| formula | space group | theory | remark | result |
|---|---|---|---|---|
| FeAlF5 | Immm | r2SCAN+U | - | mean atoms-in-molecules (AIM) charge on Fe 1.63 e; mean atoms-in-molecules (AIM) charge on Al 2.65 e; mean atoms-in-molecules (AIM) charge on F -0.86 e |
| Li7CmO6 | P1 | r2SCAN shifted to the HSE06 gap | - | computed excess of the optical onset over the energy gap 0.12 eV; photon energy at which the direct absorption coefficient reaches 10 μm⁻¹ 1.57 eV; absorption coefficient at 589 nm from direct transitions 1.7 per μm; theoretical maximum power conversion efficiency of a 0.5 μm thick solar cell from direct absorption 27.2 % |
| In4Bi3 | R-3 | r2SCAN+rVV10 | - | ⟨V_Bader⟩(In) 26.4 Å3; ⟨V_Bader⟩(Bi) 33.9 Å3 |
| C20H36NiS8 | P-1 | r2SCAN+rVV10 | - | density of states effective mass for electrons 7.3 m₀; effective density of states for electrons at T = 300 K 5e+20 per cm³; spacing of the two lowest CBs 1.03 eV; hole mass 6.2 m₀; DOS effective mass m*_DOS (holes) 5.4 m₀; N_v at 300 K 3.2e+20 per cm³ |
| SrCaNi | P2_1/m | r2SCAN+rVV10 | - | principal component of the electric field gradient at the strontium site -4.35 ×10²¹ V/m²; η_Q(Sr) 0.25; Sr quadrupolar coupling constant C_Q (absolute value) 32.1 MHz; highest Sr NQR frequency 5.32 MHz; principal component of the electric field gradient at the calcium site 2.38 ×10²¹ V/m²; η_Q(Ca) 0.89 |
| Rb2EuCl5 | Pnma | r2SCAN+rVV10 | - | m(Eu) 6.17 μB |
| CaPd5Ge2 | Immm | r²SCAN | metallic, and in good metals electrons carry most of the heat | Pugh ratio (K/G) 2.80; v_l 4.57 km s⁻¹; transverse speed of sound 2.25 km s⁻¹; Debye velocity 2.53 km s⁻¹; Debye temperature T_D 291 K; κ_min 0.76 W m-1 K-1 |
| SnAs2O4 | P2_1/c | r²SCAN | - | principal component of the electric field gradient at the tin site -22.9 ×10²¹ V/m²; η_Q(Sn) 0.29 |